We ran GGA-PBEsol on BaCaTiNbO₆ [#47] and found that its average bond length from Ca to its 12 closest atoms is 2.788 angstrom.
When Cu substituting for Mn in MnNiGa [P63/mmc] (1 in 12) is calculated with PET-OMat-S (machine-learned potential), the substitution energy is 0.3 eV.
We ran GGA-PBEsol on InGa₃As₃Bi [#38] and found that its lattice constant a is 4.181 angstrom, its b-axis length is 8.399 angstrom, its lattice constant c is 11.91 angstrom, its crystallographic density D_x is 6.017 g/cm³, its average nearest-neighbour interatomic distance is 2.503 angstrom and its average bond length from Bi to its 4 closest atoms is 2.683 angstrom.
When In2AsSb [P-4m2] is calculated with r²SCAN, the lattice constant a is 4.477 angstrom and the lattice constant c is 6.344 angstrom.
When a Ta₂CuAl(110) slab [#47] (7.0 Å slab) is calculated with GGA-PBE, the calculated energy band gap is 0.0 eV.
We ran GGA-PBE on SiGe [#45] and found that its mean density of states in a window of roughly ±0.4 eV centred on E_F is 0.153 states/eV per atom and its mixing energy relative to Si and Ge in the Ia-3 structure is 30.70 meV/atom.
We ran GGA-PBEsol on Sb replacing Pb (site 6 of 6) in Pb₆SSe₃Te₂ [#156] (1 in every 18 substituted) and found that its substitution energy is 1.2 eV.
When a freestanding sheet of tetragonal lead(II) oxide (thickness of 2 layers) is calculated with LDA, the cleavage energy E_cl is 0.3 J m-2.
When CaCdNi₅Zn₅ [#156] is calculated with RPBE, the mean density of states in a window of roughly ±0.4 eV centred on E_F is 0.698 states/eV per atom.
We ran GGA-PBEsol on an α-lithium aluminate(11-20) slab (9.8 Å slab) and found that its surface energy per unit area is 2.2 J m-2.
When a RuCuAl₄(100) slab [#97] (9.0 Å slab) is calculated with LDA, the mean density of states in a window of roughly ±0.2 eV centred on E_F is 0.576 states/eV per atom.
We ran GGA-PBE on In2AlN3 [Cmc21] and found that its lattice constant a is 3.405 angstrom, its b-axis length is 17.93 angstrom, its lattice constant c is 5.517 angstrom, its crystallographic density D_x is 5.890 g/cm³, its average nearest-neighbour interatomic distance is 2.039 angstrom and its average bond length from N to its 2 closest atoms is 2.010 angstrom.